DFT results

At the GGA-PBEsol level, platinum-site nickel (Ni<sub>Pt</sub>) (3-fold site) in GePd<sub>4</sub>Pt<sub>2</sub>Si<sub>2</sub> (P1, triclinic) (substituted fraction x = 1/6) shows a density of states within about 0.4 eV of the Fermi level of 0.228 states/eV per atom.

At the SOGGA level, Hg substituting for In (site 1 of 2) in Pd3InAs (P1) (1 in 6) shows a density of states within about 0.4 eV of the Fermi level of 0.396 states/eV per atom.

According to optPBE-vdW, LaTi<sub>2</sub>Zn<sub>9</sub> (C2/m, monoclinic) has a density of states within about 0.4 eV of the Fermi level of 0.583 states/eV per atom, a spin polarisation near the Fermi level of -11.93 % and a largest spin moment on one atom of 0.848 μB.

At the LDA level, nitrogen-site phosphorus (P<sub>N</sub>) in FeNNi<sub>2</sub>Pd (P4/mmm, tetragonal) (substituted fraction x = 1/6) shows a density of states within about 0.4 eV of the Fermi level of 0.982 states/eV per atom, a spin polarisation near the Fermi level of -41.57 %, a net spin moment of the cell of 20.54 μB and a largest spin moment on one atom of 2.739 μB.